We ran r2SCAN+rVV10 shifted to the HSE06 gap on Tb2TeS2 [Immm] and found that its long-wavelength refractive index is 2.51, its clamped-ion dielectric permittivity ε(∞) is 6.29, its n at 589 nm is 2.75, its long-wavelength refractive-index anisotropy is 0.271, its birefringence at 589 nm is 0.418 and its absorption threshold for vertical transitions at α = 1 μm⁻¹ is 2.88 eV.
When KAg2PSeS3 [Cm, monoclinic] is calculated with r2SCAN shifted to the HSE06 gap, the long-wavelength refractive index is 2.35, the clamped-ion dielectric permittivity ε(∞) is 5.52, the n at 589 nm is 2.49, the long-wavelength refractive-index anisotropy is 0.162, the birefringence at 589 nm is 0.191 and the absorption threshold for vertical transitions at α = 1 μm⁻¹ is 3.15 eV.
We ran r2SCAN+rVV10 shifted to the HSE06 gap on C19H15N3O [P-1] and found that its long-wavelength refractive index is 1.79, its clamped-ion dielectric permittivity ε(∞) is 3.19, its n at 589 nm is 1.83, its long-wavelength refractive-index anisotropy is 0.245, its birefringence at 589 nm is 0.280 and its Abbe number (νd) is 24.
When Ca2CuF8 [C2/m] is calculated with r2SCAN shifted to the HSE06 gap, the long-wavelength refractive index is 1.91, the clamped-ion dielectric permittivity ε(∞) is 3.65, the n at 589 nm is 1.97, the long-wavelength refractive-index anisotropy is 0.331, the birefringence at 589 nm is 0.385 and the absorption threshold for vertical transitions at α = 1 μm⁻¹ is 1.57 eV.
We ran r2SCAN+rVV10 shifted to the HSE06 gap on Ba3Sr3Bi2N2 [P6_3/mmc, hexagonal] and found that its long-wavelength refractive index is 2.99, its clamped-ion dielectric permittivity ε(∞) is 8.91, its n at 589 nm is 3.58, its long-wavelength refractive-index anisotropy is 0.017, its birefringence at 589 nm is 0.121 and its absorption threshold for vertical transitions at α = 1 μm⁻¹ is 1.45 eV.
We ran r2SCAN+U+rVV10 shifted to the HSE06 gap on TlBiCoCl6 [P312, trigonal] and found that its long-wavelength refractive index is 1.94, its clamped-ion dielectric permittivity ε(∞) is 3.75, its n at 589 nm is 1.99, its long-wavelength refractive-index anisotropy is 0.035, its birefringence at 589 nm is 0.039 and its Abbe number (νd) is 22.
When PbMn5Br12 [C2/m, monoclinic] is calculated with r2SCAN+U+rVV10 shifted to the HSE06 gap, the long-wavelength refractive index is 2.00, the clamped-ion dielectric permittivity ε(∞) is 4.01, the n at 589 nm is 2.06, the long-wavelength refractive-index anisotropy is 0.058, the birefringence at 589 nm is 0.066 and the Abbe number (νd) is 25.
We ran r2SCAN+U shifted to the HSE06 gap on TaNbVO6 [P-31c, trigonal] and found that its long-wavelength refractive index is 2.75, its clamped-ion dielectric permittivity ε(∞) is 7.58, its n at 589 nm is 2.68, its long-wavelength refractive-index anisotropy is 0.171, its birefringence at 589 nm is 0.430 and its absorption threshold for vertical transitions at α = 1 μm⁻¹ is 1.56 eV.
When C8H14AgNO5S [P-1, triclinic] is calculated with r2SCAN+rVV10 shifted to the HSE06 gap, the long-wavelength refractive index is 1.74, the clamped-ion dielectric permittivity ε(∞) is 3.03, the n at 589 nm is 1.78, the long-wavelength refractive-index anisotropy is 0.232, the birefringence at 589 nm is 0.271 and the Abbe number (νd) is 26.
We ran r2SCAN+rVV10 shifted to the HSE06 gap on C11H12O3 [P2_1, monoclinic] and found that its long-wavelength refractive index is 1.63, its clamped-ion dielectric permittivity ε(∞) is 2.67, its n at 589 nm is 1.65, its long-wavelength refractive-index anisotropy is 0.081, its birefringence at 589 nm is 0.089 and its Abbe number (νd) is 55.
We ran r2SCAN shifted to the HSE06 gap on rutile titanium dioxide [P4_2/mnm, tetragonal] and found that its long-wavelength refractive index is 2.45, its clamped-ion dielectric permittivity ε(∞) is 5.99, its n at 589 nm is 2.57, its long-wavelength refractive-index anisotropy is 0.185, its birefringence at 589 nm is 0.202 and its Abbe number (νd) is 16. Measurements on TiO2 (P42/mnm) find a refractive index of 2.75 (rutile, mean index), an electronic permittivity of 7.37 (rutile, weighted mean over directions) and a size of the birefringence of 0.287 (rutile, mean value).
When Bi14O16(SO2)(SO4)4 [C2] is calculated with r2SCAN shifted to the HSE06 gap + spin-orbit coupling, the long-wavelength refractive index is 2.22, the clamped-ion dielectric permittivity ε(∞) is 4.93, the n at 589 nm is 2.29, the long-wavelength refractive-index anisotropy is 0.126, the birefringence at 589 nm is 0.205 and the absorption threshold for vertical transitions at α = 1 μm⁻¹ is 1.76 eV.
We ran r2SCAN+rVV10 shifted to the HSE06 gap on K2Sn3Cl8 [C2/m] and found that its long-wavelength refractive index is 1.92, its clamped-ion dielectric permittivity ε(∞) is 3.71, its n at 589 nm is 2.00, its long-wavelength refractive-index anisotropy is 0.020, its birefringence at 589 nm is 0.021 and its Abbe number (νd) is 17.
When Tl3Pr2AcS6 [C2/m, monoclinic] is calculated with r2SCAN+rVV10 shifted to the HSE06 gap, the long-wavelength refractive index is 2.53, the clamped-ion dielectric permittivity ε(∞) is 6.41, the n at 589 nm is 2.71, the long-wavelength refractive-index anisotropy is 0.010, the birefringence at 589 nm is 0.015 and the absorption threshold for vertical transitions at α = 1 μm⁻¹ is 3.13 eV.
When rubidium dodecahydro-closo-dodecaborate [Fm-3, cubic] is calculated with r2SCAN shifted to the HSE06 gap, the long-wavelength refractive index is 1.68, the clamped-ion dielectric permittivity ε(∞) is 2.81, the n at 589 nm is 1.70, the Abbe number (νd) is 42, the absorption threshold for vertical transitions at α = 1 μm⁻¹ is 7.23 eV and the calculated absorption onset relative to the band gap is 0.56 eV.
When neptunium triiodide [Cmcm, orthorhombic] is calculated with r2SCAN+rVV10 shifted to the HSE06 gap, the long-wavelength refractive index is 2.28, the clamped-ion dielectric permittivity ε(∞) is 5.20, the n at 589 nm is 2.41, the long-wavelength refractive-index anisotropy is 0.158, the birefringence at 589 nm is 0.239 and the absorption threshold for vertical transitions at α = 1 μm⁻¹ is 2.75 eV.